First-principles data

According to PBE0-D3(BJ)//ωB97X-D3(BJ), the gas-phase dissociation AlH(NMe2) → AlH + NMe2 (remark: not checked against measurements) has a bond dissociation energy D_0 of 2.52 eV.
At the HSE06 on r2SCAN geometries level, an O atom (bonded to 1 In, 1 Ga and 1 Zn; 3.42 Å from the defect) at an O vacancy holding two H (charge +2; as one H on metal and a hydroxyl; the missing O was bonded to 2 In and 1 Ga; nearest metals In at 2.1 Å, In at 2.4 Å, Ga at 2.4 Å, Ga at 3.2 Å and Zn at 3.5 Å) in amorphous In-Ga-Zn oxide (In:Ga:Zn = 3:1:2) (remark: such values missed their lab check; a learned potential made the glass; the sign means little, as η is near 1) shows an oxygen-17 quadrupolar coupling C_Q of 3.64 MHz.
At the BEEF-vdW on rescaled rev-vdW-DF2 geometries level, B out-diffusion at the Ru(0001) surface (1.7 B atoms/nm², from its most stable site 2.15 to 4.3 Å deep to that up to 2.15 Å deep) (remark: not checked against measurements) shows an overall energy barrier without zero-point correction of 1.96 eV.
At the r2SCAN+rVV10 with spin–orbit coupling level, S-for-Hf substitution in a freestanding 1T-phase HfS2 monolayer (remark: one charge is never the lowest in HSE06 (negative U); such values missed their lab check) shows a charge-state transition level (0/-) referenced to the VBM of 1.46 eV, a charge-state transition level (0/-) under the CBM of 0.11 eV, a (0/-1) transition level referenced to vacuum of -5.18 eV, a charge-state transition level (-/2-) referenced to the VBM of 1.54 eV, a charge-state transition level (-/2-) under the CBM of 0.02 eV and a (-1/-2) transition level referenced to vacuum of -5.10 eV.
At the rev-vdW-DF2 level, HI adsorbed on the I-precovered (4.3 nm⁻²), Al/Ni-terminated NiAl(110) surface (0.94 nm² cell) shows an internal I-H bond length of the adsorbate of 1.64 Å.
At the r2SCAN+rVV10 level, the etch reaction CuI(s) + pyridine(g) → CuI(py)(g) (py = pyridine) of CuI bulk in F-43m shows a net reaction energy per atom removed of 0.57 eV.
According to r2SCAN+rVV10, HfO2:Ba,Nb (3.12 and 6.25 cat%, respectively) in the monoclinic P21/c phase (stress-free, one quasi-random Hf29Nb2BaO64 cell) has a mean BEC of Nb of 6.14 e, a mean BEC of Hf of 5.18 e, a mean BEC of Ba of 2.88 e and a mean BEC of O of -2.58 e.
At the ωB97M-V//r2SCAN+rVV10 level, TiI4 adsorbed on methyl-terminated amorphous SiO2 with residual OH (2.8 Si-CH3 and 1.4 OH per nm²), a model of SiOCH (1.45 nm² cell) (remark: not checked against measurements; one patch of a glass that a learned potential made; the slab may have a lower form) shows a molecular adsorption energy (negative if bound) of -0.69 eV.
At the HSE06 level, an interface-adjacent O vacancy in the SiO2/4H-SiC(11-20) heterostructure (0.6 Å into the amorphous SiO2 from interface 2, at a site bonded to 1 C + 1 Si) (remark: one site in one model; this method missed its lab check) shows an effective U for charge state +1 of 1.41 eV.
According to r2SCAN+rVV10, polar orthorhombic (Pca21) HfO2 with Ba on 6.25% of the cation sites and compensating vacancies on 3.12% of the O sites ((001) film at +2% biaxial strain, one quasi-random Hf30Ba2O62 cell) has an average QTAIM atomic charge of Ba of 1.54 e, an average QTAIM atomic charge of Hf of 2.72 e and an average QTAIM atomic charge of O of -1.37 e.
According to optB88-vdW//r2SCAN+rVV10, H2O adsorbed on a full inhibitor layer of HCOOH (bound by HCOOH → CHO2* + ½ H2; 6.7 per nm²) on pristine Cu(111) (1.48 nm² cell) (remark: r2SCAN+rVV10 missed its lab check on layers' densities and losses; includes a rearrangement of the surface) has a molecular adsorption energy (negative if bound) of -0.63 eV.
At the LAK + Boltzmann transport with a constant relaxation time level, CaCu5-type SrCu5 in P6/mmm (r2SCAN structure) (remark: the same calculation in r2SCAN missed its lab check on Hall coefficients for a constant mean free path; a component's sign depends on the scattering that is assumed) shows a normal Hall coefficient at 295 K (low field along a, negative for n-type conduction) of 0.379 ×10⁻¹⁰ m³/C, an ordinary weak-field Hall coefficient at 295 K with the field along the c axis (negative for electron-like carriers) of -2.81 ×10⁻¹⁰ m³/C and an orientationally averaged weak-field ordinary Hall coefficient at 295 K of -0.683 ×10⁻¹⁰ m³/C.
At the optB88-vdW//r2SCAN+rVV10 level, the reaction MoCl5 → MoCl4* + Cl* on native cobalt oxide, modelled as wurtzite CoO(0001) with 5.7 bridging OH/nm² (1.40 nm² cell) (remark: not checked against measurements; its electronic state is in doubt; other bonds change too; this method nearly closes the oxide's gap) shows a reaction energy to the adsorbed products relative to the separated reactants (annealed surface) of -4.11 eV.
At the r2SCAN+rVV10 level, a 180°-twisted (antiparallel) SnS2 bilayer whose stacking slides from AbC AcB to AbC BaC (sites lettered from the bottom, anions in capitals) (remark: not checked against measurements) shows a single-layer 2D elastic constant C11 of 81.4 N/m and a single-layer 2D elastic constant C12 of 19.9 N/m.
At the r2SCAN-D4//ωB97X-D3(BJ) level, the addition reaction MoO2F2 + HCHO → Mo(HCOO)(OH)F2 in the gas phase (remark: not checked against measurements) shows a singlet TS enthalpy at 298 K with respect to the isolated reactants (step 1 of 2) of 21.5 kJ/mol.
According to transition-state theory on r2SCAN+rVV10, the reaction Si-O + H2 → Si-H + H-O of one molecule with one Si-O bond in amorphous carbon-doped silicon oxide (SiCOH) with a methyl/Si molar ratio of unity (represented by Si22C22O33H66) (at one 1.63 Å bond picked as typical, with the attacked Si bonded to 3 O and 1 C, and the leaving O to 2 Si at an angle of 148° to the bond) (remark: not checked against measurements; the glass is a bond-switching model; may be several orders of magnitude too high; no tunnelling or back reaction) has a log₁₀ k (k in s⁻¹, from the reactant complex, 25 °C) of -34.3 and a base-10 logarithm of the per-bond reaction rate in s⁻¹ under equilibrium with the gas phase (p = 1 bar, T = 25 °C) of -39.8.
At the one-shot HSE06 on r2SCAN+rVV10 orbitals and geometries level, a free-standing (011) film of 8 cation layers cut from polar orthorhombic (Pca21) HfO2 (polar axis c, with 1 H2O taken up on each face per 37 Å² cell) (remark: not checked against measurements; includes the effect of the field from its faces' net charge) shows a surface excess energy per unit area relative to the parent crystal and gaseous H2O at 0 K, averaged over both sides of 0.926 J/m² and an energy measured from the monoclinic (P21/c) bulk and a reservoir of free H2O at 0 K of 340.2 meV per cation.
According to a collision-limit estimate on PBE0-D3(BJ), the gas-phase reaction Sn(CH2SiMe3)Cl3 → SnCl3 + CH2SiMe3 (remark: not checked against measurements) has an upper-bound log10 k(p→∞) at 200 °C, with k in s⁻¹ of -11.1, an upper-bound log10 k(p→∞) at 300 °C, with k in s⁻¹ of -5.6 and an upper-bound log10 k(p→∞) at 400 °C, with k in s⁻¹ of -1.7.
At the rev-vdW-DF2 level, SiF* on Si-terminated C54-TiSi2(111) (remark: this method missed its lab check) shows a formation energy E_f with respect to gaseous HF, SiH4 and H2 of -1.20 eV.
At the PBEsol on rescaled r2SCAN geometries level, a freestanding (111) thin film (t = 0.62 nm) of nickel disilicide in #225 (6 atomic layers, both faces Si-terminated and cut 0.78 Å above the next Ni layer, with 8 O atoms/nm² adsorbed in an ordered layer on the top face) (remark: not checked against measurements) shows an adsorption energy per O atom relative to ½ O2 (negative = bound, no ZPE) of -2.43 eV.
According to LAK on r2SCAN geometries, an O atom (bonded to 2 In and 1 Zn; 3.93 Å from the defect) at interstitial H (charge -1; as a hydroxyl; nearest metals In at 2.6 Å, In at 2.6 Å, Ga at 2.6 Å, In at 3.0 Å and In at 3.1 Å) in amorphous oxide with a metal composition of In:Ga:Zn = 2:1:1 (remark: such values missed their lab check; a learned potential made the glass; it may ionize in a larger cell; metals trap two of the electrons, and in HSE06 such forms are almost never as stable as charge +1; includes a lasting rearrangement of the glass) has an oxygen-17 quadrupolar coupling C_Q of 3.48 MHz.
At the ωB97M-V/SMD//B3LYP-D4 with no outer waters level, aqueous [Ce(HO2)2(H2O)5]²⁺ (distorted tricapped trigonal prismatic, singlet, ligand bound by 2 O and 2 OH, protonated at coordinated O ×2; ligand, in any protonation state: peroxide) shows a Ce partial atomic charge (IAO) of 1.38 e, a mean q_IAO per HO2 ligand of -0.21 e, an average H2O ligand charge (IAO) of 0.21 e and an IAO charge on the most positive H of 0.439 e.
According to r2SCAN on r2SCAN+rVV10 geometries, the (10-10)-oriented 180° domain wall in Al0.833Mg0.083Ti0.083N with the wurtzite structure (the zigzag inversion boundary IDB*, one random arrangement of 216 sites) (remark: not checked against measurements) has an areal energy density of the domain wall of 219 mJ/m².
According to ωB97M-V//r2SCAN+rVV10, EtCOOH adsorbed on Si(100)-(2×1), with one Cl on each dimer atom (coverage 0.85 per nm², intact) (remark: not checked against measurements; at best metastable, as a reacted form is lower in r2SCAN+rVV10) has a ΔE_ads (negative means binding) of -0.31 eV.
According to ωB97M-V/SMD//B3LYP-D4, the aqueous-phase oxidation of GeH2(OH)-TeGeH3 (a model cluster for GeTe) with H2O2 at the Ge-Te bond (3 further explicit waters, etchant at 1 mol/L, multistep oxidation) (remark: this method missed its lab check) has a Gibbs energy of the fourth intermediate relative to the separated reactants (with the bond whole after the oxidant has split, 25 °C) of -140.2 kJ/mol, a Gibbs energy of the fifth transition state relative to the separated reactants (Ge-O forms, Ge-Te breaks and Te-O breaks, 25 °C) of -116.2 kJ/mol and a free energy of the product complex with respect to the isolated reactants at 25 °C of -220.2 kJ/mol.
According to r2SCAN+rVV10, a shorted capacitor of wurtzite Al0.67Sc0.33N (0001) between Al(111) electrodes (8 cation planes thick, ordered alloy with zigzag chains of the rarer cation, fcc Al strained to fit the film, abrupt single-domain model, with 1/3 F added for each outermost cation at its top interface, polarized toward the top interface, planes counted from the interface that the polarization points away from) (remark: not checked against measurements; an electrode reconstructed) has a cation ⟨q_Bader⟩ in cation layer 7 of 2.23 e and a cation ⟨q_Bader⟩ in cation layer 8 of 2.12 e.
According to r2SCAN+rVV10, an N atom (in AlClH2N; bonded to 2 H and Al; accepting 2 H bonds from N, donating an H bond to N) of the adsorbed product of the step N-AlMeCl* + NH3 → N-AlCl(NH2)* + CH4 (earlier: AlMe2Cl monomer binds at N-H and loses Me as CH4) on AlN(10-10) with coadsorbed NH2 and H, one on each first-layer Al and N atom, respectively (coverage 1.08 per nm²) (remark: the product may have lower forms) has a smallest bond length d(N–H) of 1.01 Å, a d_max(N–H) of 1.02 Å, a N–Al bond length of 1.81 Å, a shortest H···acceptor distance among hydrogen bonds accepted from N of 2.14 Å, a d(H···N) of the donated H-bond of 2.19 Å and a vertical distance above the highest heavy atom of the adsorbate-free surface of 0.9 Å.
According to optB88-vdW//r2SCAN+rVV10, HfI4 adsorbed on a full inhibitor layer of (dimethylamino)trimethylsilane (bound by SiMe3(NMe2) → SiC5H14N* + ½ H2; 2.0 per nm²) on pristine W(110) (1.48 nm² cell) (remark: not checked against measurements; it binds more strongly between the inhibitors) has a molecular adsorption energy (negative if bound) of -0.63 eV.
According to r²SCAN, an O vacancy near the interface of monoclinic HfO2(001) on amorphous SiO2 (6.2 Å into the amorphous SiO2 from interface 2, at a site bonded to 2 Si) (remark: one site in one model; includes a wider rearrangement of the stack; not converged with the cell's size; the same calculation in HSE06 missed its lab check) has an effective U for charge state +1 of -0.94 eV.
According to PW6B95-D3(BJ)//ωB97X-D3(BJ), the gas-phase reaction Mo(N(CH3)2)4 + SiH3NHSiH3 → Mo(N(SiH3)2)(N(CH3)2)3 + HN(CH3)2 (second reactant: a molecular model of an imide bridge; surface modeled: silicon nitride) (remark: not checked against measurements) has an enthalpy change from reactants to products at 298 K of -12.6 kJ/mol.
According to B2GP-PLYP-D3(BJ)//ωB97X-D3(BJ), the TaCl3 + O channel of gas-phase TaOCl3 dissociation (remark: not checked against measurements; a ground state's spin is unsure) has a bond dissociation energy D_0 of 8.32 eV.
According to HSE06 ΔSCF on r2SCAN geometries, C at the Si position paired with C at the N position in β-silicon nitride (charge +1, on the N site with 3 Si at 1.73 Å, atom: Si with 3 N at 1.72 to 1.74 Å and 1 C at 1.93 Å, 1.9 Å from the defect) (remark: such values missed their lab check; the frozen core may make Si's shifts 10 to 20% too large) has an EB(Si 2p) − EB(Si 2p, perfect crystal) of 0.32 eV.